Computed values

At the DFT (r2SCAN) level, SrCu3Au2 (space group P6/mmm) shows a states at the Fermi level per eV per atom of its element (Sr 4d) of 0.52, a states at the Fermi level per eV per atom of its element (Cu 3d) of 0.12 and a states at the Fermi level per eV per atom of its element (Au 5d) of 0.062.
At the DFT (r2SCAN) level, Al16Ir7Zr6 (space group Fm-3m) shows a states at the Fermi level per eV per atom of its element (Zr 4d) of 0.65, a states at the Fermi level per eV per atom of its element (Ir 5d) of 0.25 and a states at the Fermi level per eV per atom of its element (Al 3p) of 0.17.
At the DFT (r2SCAN) level, Ni2CeLaGe4 (space group Amm2) shows a states at the Fermi level per eV per atom of its element (Ge 4p) of 0.23.
At the DFT (r2SCAN) level, AlGa17Zn11 (space group Cm) shows a states at the Fermi level per eV per atom of its element (Zn 3d) of 0.012, a states at the Fermi level per eV per atom of its element (Ga 4s) of 0.10, a states at the Fermi level per eV per atom of its element (Ga 4p) of 0.29 and a states at the Fermi level per eV per atom of its element (Al 3p) of 0.20.
At the DFT (r2SCAN) level, Ag3AuZn2 (space group C2/m) shows a states at the Fermi level per eV per atom of its element (Ag 4d) of 0.039, a states at the Fermi level per eV per atom of its element (Au 5d) of 0.060 and a states at the Fermi level per eV per atom of its element (Zn 3d) of 0.005.
According to DFT (r2SCAN), Au5Ag4Mn (space group P4/mmm) has a states at the Fermi level per eV per atom of its element (Mn 3d) of 0.29, a states at the Fermi level per eV per atom of its element (Ag 4d) of 0.045 and a states at the Fermi level per eV per atom of its element (Au 5d) of 0.069.
At the DFT (r2SCAN) level, AlNiCaSi2 (space group I-4m2) shows a states at the Fermi level per eV per atom of its element (Ca 3d) of 0.25, a states at the Fermi level per eV per atom of its element (Ni 3d) of 0.34, a states at the Fermi level per eV per atom of its element (Al 3p) of 0.073 and a states at the Fermi level per eV per atom of its element (Si 3p) of 0.20.
At the DFT (r2SCAN) level, Ga5IrY3 (space group P-62m) shows a states at the Fermi level per eV per atom of its element (Y 4d) of 0.35, a states at the Fermi level per eV per atom of its element (Ir 5d) of 0.26, a states at the Fermi level per eV per atom of its element (Ga 4s) of 0.019 and a states at the Fermi level per eV per atom of its element (Ga 4p) of 0.21.
According to DFT (r2SCAN), Sn2Ga3 (space group R-3m) has a states at the Fermi level per eV per atom of its element (Ga 4s) of 0.078, a states at the Fermi level per eV per atom of its element (Ga 4p) of 0.32, a states at the Fermi level per eV per atom of its element (Sn 5s) of 0.061 and a states at the Fermi level per eV per atom of its element (Sn 5p) of 0.46.
According to DFT (r2SCAN), IrAu4Zn5 (space group P4/mmm) has a states at the Fermi level per eV per atom of its element (Ir 5d) of 0.34, a states at the Fermi level per eV per atom of its element (Au 5d) of 0.058 and a states at the Fermi level per eV per atom of its element (Zn 3d) of 0.008.
According to r²SCAN+U, RhNiAsO6 (space group P-31c) has a states at the Fermi level per eV per atom of its element (Ni 3d) of 0.023, a states at the Fermi level per eV per atom of its element (Rh 4d) of 0.50, a states at the Fermi level per eV per atom of its element (As 4s) of 0.011, a states at the Fermi level per eV per atom of its element (As 4p) of 0.007 and a states at the Fermi level per eV per atom of its element (O 2p) of 0.11.
At the DFT (r2SCAN) level, GaNi4La2Ge3 (space group P-4m2) shows a states at the Fermi level per eV per atom of its element (Ge 4p) of 0.48.
At the DFT (r2SCAN) level, PtAgBr2F4 (space group C2/m) shows a states at the Fermi level per eV per atom of its element (Ag 4d) of 0.77, a states at the Fermi level per eV per atom of its element (Pt 5d) of 0.30, a states at the Fermi level per eV per atom of its element (Br 4p) of 0.80 and a states at the Fermi level per eV per atom of its element (F 2p) of 0.059.
According to DFT (r2SCAN), ZnScSb2 (space group Cm) has a states at the Fermi level per eV per atom of its element (Sc 3d) of 0.51, a states at the Fermi level per eV per atom of its element (Zn 3d) of 0.013, a states at the Fermi level per eV per atom of its element (Sb 5s) of 0.017 and a states at the Fermi level per eV per atom of its element (Sb 5p) of 0.44.
At the DFT (r2SCAN) level, Mn4CaGe6 (space group I-42m) shows a states at the Fermi level per eV per atom of its element (Ca 3d) of 0.17, a states at the Fermi level per eV per atom of its element (Mn 3d) of 0.51, a states at the Fermi level per eV per atom of its element (Ge 4s) of 0.022 and a states at the Fermi level per eV per atom of its element (Ge 4p) of 0.17.
At the DFT (r2SCAN) level, InMg2La (space group F-43m) shows a states at the Fermi level per eV per atom of its element (La 5d) of 0.45, a states at the Fermi level per eV per atom of its element (La 4f) of 0.16, a states at the Fermi level per eV per atom of its element (In 5s) of 0.079 and a states at the Fermi level per eV per atom of its element (In 5p) of 0.15.